First-principles data

tetragonal NiFeSe2 (P-4m2) by DFT-r2SCAN (remark: not the ground state) -> magnetic moment per atom 0.82 Bohr magnetons per atom